Computed values

* AuNi₂Ti₂ [P4/mbm]: DFT (r2SCAN) elastic constant (C11) 300 GPa, elastic constant (C12) 122 GPa, elastic constant (C13) 129 GPa, elastic constant (C33) 254 GPa, elastic constant (C44) 72.0 GPa, elastic constant (C66) 92.7 GPa
* Al₂ZnIr₂NiTi₃ [Amm2]: DFT (r2SCAN) elastic constant (C11) 272 GPa, elastic constant (C12) 121 GPa, elastic constant (C13) 118 GPa, elastic constant (C22) 290 GPa, elastic constant (C23) 149 GPa, elastic constant (C33) 296 GPa